DFT results

## Ge-centred dangling bond with Si₂Ge back-bonds near the SiO<sub>2</sub>/Si<sub>0.25</sub>Ge<sub>0.75</sub>(001) interface with Si<sub>0.25</sub>Ge<sub>0.75</sub> at its own relaxed lattice constant, at a depth of 1.4 Å in the Si<sub>0.25</sub>Ge<sub>0.75</sub> from interface 1
TASK results
remark: one site in one model; shallow levels aren't counted
stable charge with the Fermi level at the VBM of Si0.25Ge0.75: 0.00 e
stable charge with the Fermi level at the CBM of Si0.25Ge0.75: -1 e